orthorhombic Rb₂LiAlBi₂ (Ibam), hole transport / r2SCAN with spin–orbit coupling (remark: The undoped crystal's own electrons and holes change the coefficient by 10 μV/K or more up to 10¹⁸ per cm³ at 600 K and up to 10¹⁹ at 900 K, and the second set's often at heavier doping and lower temperature too. Those values hang on the gap, and on giving electrons and holes the same relaxation time. r2SCAN usually makes a gap too narrow. HSE06 gives these bands a gap of 0.55 eV) / Seebeck coefficient at 300 K and a carrier concentration of 1e+21 cm⁻³: 29 μV K⁻¹
monoclinic BaIn₂O₄ (P2₁/m), O self-interstitial (Oᵢ), optimal growth conditions for forming the defect / r2SCAN with HSE06 band edges / formation energy at the VBM for charge state +2: 0.48 eV
BiI3 on PbI2 / r2SCAN+rVV10 with HSE06 band edges / CBM of the top layer relative to the bottom layer: -0.431 eV
orthorhombic SrLaAu (Cmcm) / r2SCAN meta-GGA / EFG V_zz (Au): -15.3 ×10²¹ V/m² / asymmetry parameter η of the Au EFG tensor: 0.42 / absolute value of the nuclear quadrupole coupling constant of gold: 203 MHz / highest Au NQR frequency: 104 MHz
tetragonal Ni₄Pd₅ (I4/mmm) / r2SCAN meta-GGA / average partial charge on nickel by Bader partitioning: 0.24 e / average partial charge on palladium by Bader partitioning: -0.19 e
Mo(111)/1L-BiOCl / r2SCAN+rVV10 with HSE06 band edges (remark: this method failed a lab check: a barrier's change between two contacts, against spectra) / φ_Bn: -0.70 eV
monoclinic ZnSnSbAs (Cc), Sb vacancy (V_Sb) / DD-RSH-CAM / (−/0) charge transition level above the VBM: 0.14 eV / (−/0) charge transition level below the CBM: 0.45 eV
orthorhombic La₅Pt₂Au₂ (Cmce), Mössbauer hyperfine parameters of 197Au / r2SCAN meta-GGA / QS(Au): 1.91 mm/s / EFG V_zz (Au): 15.7 ×10²¹ V/m² / asymmetry parameter η of the Au EFG tensor: 0.97
monoclinic MnGe₂ (C2/m) / r2SCAN with spin–orbit coupling / orbital magnetic moment of manganese with spins along [103]: 0.016 μ_B / orbital magnetic moment of manganese with spins along the b axis: 0.018 μ_B
orthorhombic LiAlSe₂ (Pna2₁) / r2SCAN meta-GGA / hole-polaron mass m_pol: 1.7 m0
monoclinic KNiCoF₆ (C2) / r2SCAN+U / ΔE_f: -2.43 eV atom⁻¹
tetragonal Sr₃Lu₂O₆ (I4/mmm), hole transport / HSE06 with spin–orbit coupling / Seebeck coefficient at 300 K and a carrier concentration of 1e+19 cm⁻³: 450 μV K⁻¹ / Seebeck coefficient at 300 K and a carrier concentration of 1e+20 cm⁻³: 256 μV K⁻¹ / Seebeck coefficient at 300 K and a carrier concentration of 1e+21 cm⁻³: 109 μV K⁻¹
MgNb2O6 (Pbcn), F on O's site, site 8d at 0.08 0.12 0.59 / r2SCAN with HSE06 band edges / (0/+) charge transition level below the CBM: 1.08 eV / (−/0) charge transition level below the CBM: 0.91 eV
Ca4PS2 (Cmcm) / r2SCAN+rVV10 / calculated band-gap energy: 0.42 eV
monoclinic Cs₂LiMn(CN)₆ (C2/m) / r2SCAN meta-GGA / net magnetization: 0.079 T
Ca6ON2F3 (C2/m) / r2SCAN meta-GGA / energy above hull (E_hull): 77 meV/atom / atomisation energy per atom: 4.80 eV atom⁻¹